Simulation summary

C11H13NO3S in P-1, #2 by r2SCAN+rVV10 → average Bader volume per C atom 9.4 Å^3, average Bader volume per H atom 6.5 Å^3, average Bader volume per O atom 18.7 Å^3, average Bader volume per N atom 11.2 Å^3, average Bader volume per S atom 5.9 Å^3